We ran DFT-PBE on monoclinic ordered Ga0.4Al0.6Sb [Cm] and found that its volume is 30.2 Å^3/atom.